DFT results

Crystal & Symmetry & Method & Magnetic anisotropy constant K [MJ/m³] & MCA energy [meV per magnetic atom] \\
\hline
Ca2TaVO6 & P-1 & r2SCAN+SOC & 0.016 & 0.012 \\
Zn₂MnSc₃ & No. 123 & r2SCAN+SOC & -0.11 & -0.080 \\